Computed values

wurtzite beryllia in P6_3mc, fluorine atom occupying an oxygen lattice site paired with hydrogen in an interstitial position (F_O–H_i), charge 0, Cs symmetry, local vibrational mode: the 2nd highest of 3, a bend or wag of H across its bonds to Be and Be
functional: HSE06 at r2SCAN's lattice
harmonic wavenumber: 1365 cm-1